At the SevenNet-0 (machine-learned potential) level, Sr2CdPAs (space group Cmc21) shows an atomic volume of 28.8 Å3/atom. At the DFT-HSE06 level, Al₄GaP₄As (space group Imm2) shows an atomic volume of 20.9 Å3/atom. At the PET-OMat-S (machine-learned potential) level, Pd₅Fe (space group Cmmm) shows an atomic volume of 14.9 Å3/atom. At the PET-MAD-S 1.6 (machine-learned potential) level, Pd₂AsTe (space group P6̄m2) (remark: doubtful: it relaxed to a cell whose proportions differ from the given one's by over 8%) shows an atomic volume of 19.8 Å3/atom. According to DFT-PBEsol, ZnRh₃Hf₄ (space group I4/mmm) has an atomic volume of 17.2 Å3/atom. At the PET-OMat-S (machine-learned potential) level, Hg₃CdSn₄S₈ (space group P3̄m1) shows an atomic volume of 28.7 Å3/atom. According to r²SCAN+SOC, AlGaZn₂La (space group Imm2) has an atomic volume of 19.6 Å3/atom. At the DFT-r2SCAN level, Hg₃BeTe₂S₂ (space group Amm2) shows an atomic volume of 27.2 Å3/atom. At the PET-MAD-S 1.6 (machine-learned potential) level, V₂Ti (space group I4/mmm) shows an atomic volume of 14.7 Å3/atom. At the DFT-PBEsol level, MgSi₂O₅ (space group Cmcm) shows an atomic volume of 9.5 Å3/atom. According to DFT-HSE06, Ag₂Pt₄SeS₅ (space group Cm) has an atomic volume of 19.4 Å3/atom. At the DFT-PBEsol level, Al₃AgCo₂ (space group P4/mmm) shows an atomic volume of 12.8 Å3/atom.